Simulation summary

DFT-HSE06 predicts that vacancy-mediated tin diffusion on the silicon sublattice in 3C-silicon carbide (path: the lowest for long-range travel, charge +1) (remark: not checked against measurements) has a lowest eigenvalue of the saddle-point elastic dipole tensor relative to the orientation-averaged ground state (positive for lattice expansion) of 5.9 eV, an intermediate principal value of the saddle-point elastic dipole tensor relative to the orientation-averaged ground state (positive = expansive) of 14.8 eV and a maximum eigenvalue of the elastic dipole difference P$_{saddle}$ − ⟨P$_{gs}$⟩, with ⟨ ⟩ the average over orientations (positive = expansive) of 35.9 eV.

DFT-HSE06 predicts that Ta migration by the interstitial mechanism in CaF2 (Fm-3m) (path: the lowest for long-range travel, charge +2) (remark: the supercell may bias an open shell's anisotropy; not checked against measurements) has a lowest eigenvalue of the saddle-point elastic dipole tensor relative to the orientation-averaged ground state (positive for lattice expansion) of 2.0 eV, an intermediate principal value of the saddle-point elastic dipole tensor relative to the orientation-averaged ground state (positive = expansive) of 8.7 eV and a maximum eigenvalue of the elastic dipole difference P$_{saddle}$ − ⟨P$_{gs}$⟩, with ⟨ ⟩ the average over orientations (positive = expansive) of 12.5 eV.

DFT-r2SCAN predicts that bromine interstitial migration in A-type lanthana (path: the lowest for long-range travel within one plane, charge -1) (remark: not checked against measurements) has a lowest eigenvalue of the saddle-point elastic dipole tensor relative to the orientation-averaged ground state (positive for lattice expansion) of -10.1 eV, an intermediate principal value of the saddle-point elastic dipole tensor relative to the orientation-averaged ground state (positive = expansive) of -0.6 eV and a maximum eigenvalue of the elastic dipole difference P$_{saddle}$ − ⟨P$_{gs}$⟩, with ⟨ ⟩ the average over orientations (positive = expansive) of 9.8 eV.

DFT-r2SCAN predicts that Si migration by the interstitial mechanism in zinc-blende AlAs (F-43m) (path: the lowest for long-range travel, charge +2) (remark: not checked against measurements) has a lowest eigenvalue of the saddle-point elastic dipole tensor relative to the orientation-averaged ground state (positive for lattice expansion) of 1.6 eV, an intermediate principal value of the saddle-point elastic dipole tensor relative to the orientation-averaged ground state (positive = expansive) of 4.3 eV and a maximum eigenvalue of the elastic dipole difference P$_{saddle}$ − ⟨P$_{gs}$⟩, with ⟨ ⟩ the average over orientations (positive = expansive) of 4.3 eV.